| compound | space group | system | method | result |
|---|---|---|---|---|
| Ti5MoRu4 | P4/mmm | +1.5% shear strain between [001] and [110] | DFT-r2SCAN | density of states within about 0.2 eV of the Fermi energy 0.494 states/eV per atom; ΔE vs. the undeformed cell 0.716 meV atom⁻¹; shear stress σs 1.106 GPa |
| Al2InMg2 | P2/m | - | DFT-HSE06 | lowest q = 0 optical phonon frequency ν_opt (minus sign if imaginary) 70.59 1/cm |